Calculated properties

tetragonal GaFe₆Ge (#123) by TM => density of states within about 0.2 eV of the Fermi level 0.416 states/eV per atom, spin polarisation near the Fermi level -54.97 %, largest spin moment on one atom 2.341 μB
tetragonal Pt₃Fe (#123) by OFR2 (remark: not the ground state) => density of states within about 0.2 eV of the Fermi level 0.972 states/eV per atom, mean Fermi velocity 4.245 10⁵ m/s, spin polarisation near the Fermi level -0.15 %, largest spin moment on one atom 3.068 μB; vs experiment: Pt3Fe (Pm-3m): ordered moment 3.3 μB (for Fe)
rhombohedral Rh₃Zn₃Ti₂ (#166) by r²SCAN => density of states within about 0.2 eV of the Fermi level 0.995 states/eV per atom
rhombohedral SbBS (#166), cell parameters taken from SbBSe by LDA => density of states within about 0.2 eV of the Fermi level 0.148 states/eV per atom
rhombohedral Ni₂Pt₃Co₂ (#160) by r²SCAN => density of states within about 0.2 eV of the Fermi level 0.915 states/eV per atom, spin polarisation near the Fermi level -64.27 %, largest spin moment on one atom 2.030 μB
Ni2GeSi (P4/nmm) by r²SCAN (remark: doubtful) => density of states within about 0.2 eV of the Fermi level 0.285 states/eV per atom
Zr3MoRu2Si3 (Amm2), -1% uniaxial strain along [001] by PBEsol (remark: doubtful: the average over energy may be far from the value at the Fermi level itself, and can even change the other way) => density of states within about 0.2 eV of the Fermi level 0.361 states/eV per atom
GeSeTe, sheet by WC => density of states within about 0.2 eV of the Fermi level 0.508 states/eV per atom
NbRh2Zn (I4/mmm), +5.4% shear strain between [001] and [110] by rSCAN => density of states within about 0.2 eV of the Fermi level 0.374 states/eV per atom, mean Fermi velocity 5.636 10⁵ m/s, energy relative to the unstrained cell 14.01 meV/atom, shear stress 5.629 GPa
tetragonal Pd₄YCaSi₂P₂ (#99), uniaxial strain ε = +2% along [110] by r²SCAN => density of states within about 0.2 eV of the Fermi level 0.387 states/eV per atom, energy relative to the unstrained cell 1.952 meV/atom, uniaxial stress, positive in tension 1.863 GPa
monoclinic Ag₂CuSe (#12) by LDA+U => density of states within about 0.2 eV of the Fermi level 0.249 states/eV per atom
orthorhombic Ce₂O₂Cl₅ (#65), under biaxial strain of -0.75% in the (010) plane by MS0 (remark: doubtful) => density of states within about 0.2 eV of the Fermi level 0.693 states/eV per atom
hexagonal Sn₃Sc₃Si₂ (#189), [11̄00], [112̄0] shear strain component = +1.8% by r²SCAN => density of states within about 0.2 eV of the Fermi level 0.516 states/eV per atom, energy relative to the unstrained cell -0.504 meV/atom, shear stress -0.244 GPa
tetragonal CoCuRbTe₂ (#119), cell parameters taken from RbCuMnTe₂ by LDA => density of states within about 0.2 eV of the Fermi level 1.056 states/eV per atom, spin polarisation near the Fermi level -58.81 %, largest spin moment on one atom 1.868 μB
bcc aluminium, under an applied pressure of 5 GPa by SCAN => density of states within about 0.2 eV of the Fermi level 0.401 states/eV per atom, mean Fermi velocity 16.38 10⁵ m/s
Pt2Cu3Au3 (P2/m), P2/m order with 53% unlike pairs by TM => density of states within about 0.2 eV of the Fermi level 0.400 states/eV per atom